transition-state theory on optB88-vdW//r2SCAN+rVV10 run on methyl-terminated amorphous SiO2 with residual OH (2.8 Si-CH3 and 1.4 OH per nm²), a model of SiOCH, reaction BuSH → SBu* + H* (by S-H scission, opening one of the surface's Si-O bonds; BuSH = butanethiol), 1.45 nm² supercell, gas pressure 10 Pa (remark: r2SCAN+rVV10 missed its lab check on sticking probabilities; one patch of a glass that a learned potential made; the slab may have a lower form) finished: Arrhenius activation energy for reaction from the adsorbed state (250 °C) = 1.42 eV, log10[k(250 °C)/s⁻¹] for the adsorbed precursor state reacting = -2.1, log10 of the back-reaction rate constant in s⁻¹ at 250 °C = 4.5, base-10 logarithm of the per-site forward rate in s⁻¹ at 250 °C, assuming no reverse reaction = -6.4